{"compound": "slab model of the orthorhombic Pca21 HfO2 (100) surface (free-standing, 4 cation layers)", "system": "polar axis along c, 2 O per surface replaced by 2 F each, per 25 Å² cell", "method": "r2SCAN+rVV10", "remark": "not checked against measurements", "polar displacement in the film's middle as a share of the bulk's (along the bulk's direction) [%]": 100, "polar displacement of the cations relative to the anions in the film's middle (in-plane magnitude) [Å]": 0.288, "polar displacement of the cations relative to the anions in the film's middle (out-of-plane magnitude) [Å]": 0.000}
{"compound": "slab model of the orthorhombic Pca21 Hf0.5Zr0.5O2 (101) surface (free-standing, 8 cation layers)", "system": "polarization along c, Hf and Zr on alternating planes, (1×2) surface cell of 74 Å² with 1 extra F⁻ on the positive side and 1 F on O sites on the negative side", "method": "r2SCAN+rVV10", "remark": "not checked against measurements", "polar displacement in the film's middle as a share of the bulk's (along the bulk's direction) [%]": 81, "polar displacement of the cations relative to the anions in the film's middle (in-plane magnitude) [Å]": 0.191, "polar displacement of the cations relative to the anions in the film's middle (toward the positive face) [Å]": 0.140}